DFT results

| crystal | system | theory | remark | non-4f unpaired-electron count for net charge +4 | non-4f unpaired-electron count for net charge +3 | non-4f unpaired-electron count for net charge +2 |
|---|---|---|---|---|---|---|
| zinc-blende SiC | Gd replacing C | r²SCAN | the spin is unsure | 1 | 0.0 | 1 |